nickel copper silicide (NiCuSi) (F-43m, no. 216), neutral copper vacancy defect (Vac_Cu), 24-atom cell, from the pure elements
functional: DFT-PBEsol
energy of formation: -0.65 eV

GeBiSb3Te7 (P3m1, no. 156), neutral antisite germanium on the tellurium sublattice (Ge_Te) (site 6 of 7), 36-atom cell, from the pure elements
functional: PET-OMat-S (machine-learned potential)
remark: doubtful: it includes the strain energy of another functional's geometry
energy of formation: 1.35 eV

InGa3SeS3 (P3m1, no. 156), neutral copper at an interstitial site (Cu_i), 32-atom cell, from the pure elements
functional: PBE+D3(BJ)
remark: doubtful
energy of formation: 1.74 eV

tantalum boride (Ta3B2) (P4/mbm, no. 127), neutral boron vacancy defect (Vac_B), 30-atom cell, B-rich
functional: DFT-r2SCAN
remark: doubtful: it includes the strain energy of another functional's geometry
energy of formation: 3.56 eV

SnSi5Ge5C (Pm), neutral C-on-Ge antisite (site 1 of 5), 24-atom cell, from the pure elements
functional: DFT-r2SCAN
remark: doubtful: it includes the strain energy of another functional's geometry
energy of formation: 2.07 eV

rhombohedral Bi, neutral lattice vacancy (Vac_Bi), 32-atom cell, from the pure elements
functional: SevenNet-l3i5 (machine-learned potential)
energy of formation: 0.88 eV
measured: Bi (rhombohedral, R-3m): vacancy formation energy = 0.35 eV

tetragonal WSi2, neutral boron at an interstitial site (B_i), 27-atom cell, W-rich
functional: PET-OMat-S (machine-learned potential)
energy of formation: 2.53 eV

CuAl7 (P2/m), neutral Al vacancy (site 4 of 5), 32-atom cell, Al-rich
functional: DFT-PBEsol
energy of formation: 0.68 eV

In2PAs (Pm, no. 6), neutral antisite arsenic on the indium sublattice (As_In) (site 6 of 6), 24-atom cell, from the pure elements
functional: DFT-PBEsol
energy of formation: 1.59 eV

indium gallium phosphide (InGaP2) (Pmn21, no. 31), neutral phosphorus vacancy defect (Vac_P) (next to 1 Ga and 3 In), under -2.25% of biaxial strain in the (001) plane, 32-atom cell, from the pure elements
functional: DFT-r2SCAN
remark: doubtful: it includes the strain energy of another functional's geometry
energy of formation: 2.67 eV

V (Im-3m, no. 229), neutral lattice vacancy (Va_V), 32-atom cell, from the pure elements
functional: MACE-MPA-0 (machine-learned potential)
energy of formation: 2.72 eV
measured: V (bcc, Im-3m): vacancy formation energy = 2.1 eV

magnesium zinc tin oxide (MgZnSn2O6) (R3, no. 146), neutral antisite tin on the magnesium sublattice (Sn_Mg), 40-atom cell, from the pure elements
functional: DFT-PBE
remark: doubtful: it includes the strain energy of another functional's geometry
energy of formation: 5.42 eV